DFT results

Q: What does r2SCAN meta-GGA give for Zr at the (11-23)[1-100] symmetric tilt grain boundary of hcp Ru (one segregated atom for every 0.83 nm² of boundary) (remark: only its sign was checked against measurements; the host has moments that may be an artifact)?
A: The Rice-Wang change in cleavage work per impurity atom (negative when embrittling), impurity at its minimum-energy site on either cleaved surface is -0.24 eV and the areal change in separation energy caused by the solute, for the most favorable site on either fracture surface is -0.05 J/m^2.

Q: What does PBEsol on r²SCAN geometries give for Os at the Si position in trinickel silicide [Pm-3m] (remark: not checked against measurements)?
A: The solution energy of Os relative to bulk Os and bulk Si is 3.38 eV.

Task: estimate the PW6B95-D3(BJ)//ωB97X-D3(BJ) result for the gas-phase oxygen transfer Ir(C2H4)(acac) + N2O → IrO(C2H4)(acac) + N2 (acac: acetylacetonate) (remark: the same calculation in ωB97M-V missed its lab check on activation energies; strong spin-orbit coupling is left out; a far lower saddle may exist).
Answer: transition-state enthalpy relative to the separated reactants at 298 K for the triplet pathway 78.6 kJ/mol

Task: estimate the HSE06 hybrid DFT result for Ce at the Ga position in ordered Ga0.25Al0.75P [P-43m] (ordered alloy, elemental reference states for all atomic chemical potentials) (remark: a hybrid suits this metal reservoir poorly; not checked against measurements).
Answer: midgap formation energy -0.56 eV, energetically most favorable charge state, Fermi level halfway between VBM and CBM 0.00 e and ΔEf(q = 0) with the Fermi energy at the VBM -0.56 eV

Task: estimate the rev-vdW-DF2 result for the elementary step CH2NH* + * → CHNH* + H* on Ni2Al3(10-11) with Al termination (remark: not checked against measurements).
Answer: ΔE of reaction with adsorbates at infinite separation -0.08 eV

Q: What does PBEsol on r²SCAN geometries give for Ni-site Be in amorphous Ni50Ta50 (mean across local environments, one per site) (remark: not checked against measurements; a learned potential made the glass; only 2 sites gave a value; sites were chosen for an easy hop of the host's atom)?
A: The binding energy of the solute–V_Ni pair at neighbouring sites (positive = bound) is -0.18 eV and the energy barrier for hopping into an adjacent Ni vacancy is 1.60 eV.

Task: estimate the PBEsol ΔSCF on HSE06 geometries result for an Al atom (bonded to 5 O at 1.78 to 1.93 Å; 4.7 Å from the defect's centre; 1.1 Å into the amorphous Al2O3 from the interface) at an O vacancy with added N (charge +5; 1.9 Å into the amorphous InGaZnO4 from the interface) in a stack of amorphous Al2O3/amorphous InGaZnO4 heterostructure (remark: atoms' shifts narrowly missed their lab check; one small model of the interface; includes a wider rearrangement of the stack; an unsure alignment; atoms move off their sites; the passivant doesn't stay bonded at the defect; the frozen core made Al's shifts 12% off in test molecules).
Answer: Al 2p core-level shift with respect to the mean binding energy in the interior of a-Al2O3 without the defect 0.63 eV, Al 2p initial-state shift with respect to the average binding energy in the interior of the amorphous Al2O3 without the defect 0.77 eV and Al 2p binding energy shift arising from final-state effects, relative to the average line inside the amorphous Al2O3 in the absence of the defect -0.14 eV

Q: What does r²SCAN+rVV10 on rev-vdW-DF2 geometries give for an ordered monolayer of the thiol C10H5F17S (R-SH → RS* + H*, R = 1H,1H,2H,2H-perfluorodecyl, H* on a surface anion) on unpassivated (0001) face of hexagonal La2O3 (packing density 2.49 molecules/nm², 1 per supercell) (remark: this kind of calculation missed its lab check; such changes were mostly too negative; includes a rearrangement of the surface)?
A: The surface-dipole contribution to the work function change on coating (vacuum-level step, no band bending) is 0.02 eV.

Q: What does r²SCAN+rVV10 on r²SCAN geometries give for an Ir atom inserted into amorphous ZrSiO4 (charge state 0, averaged over cells) (remark: not checked against measurements; a learned potential made the glass; a lower path may be missing)?
A: The ΔE‡ for 10 Å migration from the lowest-energy site is 2.30 eV.

Q: What does DD-r²SCAN give for As at the Si position complexed with Al at the Si position in α-quartz silica (total magnetic moment 0 μB for q = 0 and 1 μB for q = -1) (remark: one charge is never the lowest (negative U); such values missed their lab check)?
A: The Franck–Condon energy EFC in final charge state 0, from the ground-state geometry of initial charge state -1 is 3.22 eV, the Huang–Rhys factor for lattice relaxation after the charge-state change -1 → 0, evaluated in charge state 0 is 88, the effective vibrational energy ħΩ of the charge 0 state along the 0/-1 configuration coordinate is 34 meV, the Franck–Condon energy EFC in final charge state -1, from the ground-state geometry of initial charge state 0 is 2.86 eV, the Huang–Rhys factor for lattice relaxation after the charge-state change 0 → -1, evaluated in charge state -1 is 69 and the effective vibrational energy ħΩ of the charge -1 state along the 0/-1 configuration coordinate is 38 meV.

Q: What does r²SCAN on HSE06 geometries give for Zn on Al's site next to a vacancy of Al in wurtzite AlN [P63mc] (charge -1, spin 3/2, about Cs symmetry, nucleus: N with 3 Al at 1.84 Å, 3.24 Å from the atom with the most spin) (remark: in a test radical the isotropic part was over 25% off the all-electron value)?
A: The a_iso(¹⁴N) is 12.0 MHz and the ¹⁴N anisotropic hyperfine constant b (A∥ = a + 2b) is 5.69 MHz.

Q: What does r2SCAN meta-GGA give for brittle cleavage along a (100) sheet of Zr solutes occupying Ti lattice sites in titanium nitride [Fm-3m] (Zr coverage 2.79 nm⁻², i.e. 1 per 4 surface primitive cells, neutral supercell, 2.12 Å interplanar spacing at the cut, both fracture faces terminated by Ti and N)?
A: The traction at a rigid opening displacement of 0.25 Å is 27.3 GPa, the traction at a rigid opening displacement of 0.38 Å is 29.7 GPa, the traction at a rigid opening displacement of 0.45 Å is 29.4 GPa, the traction at a rigid opening displacement of 0.65 Å is 25.3 GPa, the traction at a rigid opening displacement of 0.9 Å is 18.3 GPa and the traction at a rigid opening displacement of 1.4 Å is 7.38 GPa.